Computed values

| formula | system | method | Δμ⊥ per cell (TS minus unreacted surface, positive toward vacuum) [e Å] | net Hirshfeld charge on the reacting N centre at the saddle point [e] | net Hirshfeld charge on the reacting H centre at the saddle point [e] | net Hirshfeld charge on the reacting Mg centre at the saddle point [e] | change in outward dipole moment per cell from the pre-reaction to the post-reaction surface (any gaseous product removed) [e Å] |
|---|---|---|---|---|---|---|---|
| Si(100)-2×1 saturated with coadsorbed NH2 and H (one pair per dimer, all NH2 on one side of the row) | reaction N-H* + MgCp2 → N-Mg(C5H5)* + CpH (first ligand exchange), simulation cell of area 1.18 nm² | r2SCAN+rVV10 | -0.33 | -0.34 | 0.05 | 0.44 | -0.21 |